Calculated properties

InGaZnO₄ (amorphous), In atom (bonded to 5 O; 2.67 Å from the defect) at interstitial H (charge +1; as a hydroxyl; nearest metals Zn at 2.2 Å, In at 2.5 Å, In at 2.6 Å, Ga at 2.6 Å and In at 2.7 Å) by HSE06 on r2SCAN geometries (remark: such values missed their lab check, which had only other elements; a learned potential made the glass) -> C_Q(¹¹⁵In) -264 MHz